Simulation summary

MACE-MPA-0+D3(BJ) (machine-learned potential) run on In4AsPSb2 (I-4), +2% uniaxial strain along [001] finished: lowest optical phonon at the zone centre (negative if imaginary) = 41.30 cm⁻¹
DFT (PBEsol) run on Al2 Ga1 P3 (P3m1, #156), under 1.5 GPa finished: lowest optical phonon at the zone centre (negative if imaginary) = 78.13 cm⁻¹, mean lattice thermal conductivity at 300 K = 46.07 W/(m K), lattice thermal conductivity across the c axis at 300 K = 51.70 W/(m K), lattice thermal conductivity along the c axis at 300 K = 34.82 W/(m K), mean lattice thermal conductivity at 300 K with a single isotope of each element = 47.17 W/(m K)
rVV10 run on Br1 I7 O2 Te2 (P1, #1) finished: lowest optical phonon at the zone centre (negative if imaginary) = 15.41 cm⁻¹
DFT (LDA) run on Ga1 N3 Zr4 (Pm3̄m, #221) finished: lowest optical phonon at the zone centre (negative if imaginary) = 125.0 cm⁻¹
DFT (r2SCAN) run on MgHgS2 (P-4m2), -1% uniaxial strain along [100] finished: lowest optical phonon at the zone centre (negative if imaginary) = 50.40 cm⁻¹
hybrid DFT (HSE06) run on Mo3Ag (Pm-3n) finished: lowest optical phonon at the zone centre (negative if imaginary) = 90.09 cm⁻¹
DFT (PBEsol) run on Au2 Cd1 Sr1 (R3̄m, #166) finished: lowest optical phonon at the zone centre (negative if imaginary) = 54.51 cm⁻¹, resistivity from phonons at 300 K (in the basal plane) = 8.587 μΩ cm, resistivity from phonons at 300 K (along c) = 29.62 μΩ cm, electron-phonon coupling constant λ = 0.369, electrons' mean free path at 300 K = 12.29 nm
DFT (PBEsol) run on Ag1 Au2 Y1 (P4/mmm, #123) finished: lowest optical phonon at the zone centre (negative if imaginary) = 38.86 cm⁻¹
PET-MAD-S 1.6+D3(BJ) (machine-learned potential) run on AlAsSiSe (P3m1), +2% uniaxial strain along [11-20] finished: lowest optical phonon at the zone centre (negative if imaginary) = 71.65 cm⁻¹
DFT (PBEsol) run on Ag1 Cu1 Ga2 Se4 (I4̄2m, #121) finished: lowest optical phonon at the zone centre (negative if imaginary) = 46.88 cm⁻¹, mean lattice thermal conductivity at 300 K = 2.947 W/(m K), lattice thermal conductivity along the c axis at 300 K = 2.508 W/(m K), mean lattice thermal conductivity at 300 K with a single isotope of each element = 2.969 W/(m K)
PET-MAD-S 1.6 (machine-learned potential) run on Hg1 Mg1 Te2 (Pmn2₁, #31) finished: lowest optical phonon at the zone centre (negative if imaginary) = 20.20 cm⁻¹
DFT (PBEsol) run on Mg2 O7 V2 (P1̄, #2), uniaxial strain ∥ [100]: +0.8% finished: lowest optical phonon at the zone centre (negative if imaginary) = 65.76 cm⁻¹, mean electronic relative permittivity = 4.056, long-wavelength refractive index (mean over directions) = 2.014
DFT (PBEsol) run on Si3 Ti2 V1 (Amm2, #38), under 4 GPa finished: lowest optical phonon at the zone centre (negative if imaginary) = 157.0 cm⁻¹
DFT (r2SCAN) run on Co5 Cr1 (P6̄2m, #189) (remark: doubtful) finished: lowest optical phonon at the zone centre (negative if imaginary) = 175.3 cm⁻¹
HISS run on Cu1 Hf1 Rh1 Sn1 (F4̄3m, #216) finished: lowest optical phonon at the zone centre (negative if imaginary) = 110.6 cm⁻¹
SevenNet-0+D3(BJ) (machine-learned potential) run on Zn2SCl2 (P-3m1) finished: lowest optical phonon at the zone centre (negative if imaginary) = 62.55 cm⁻¹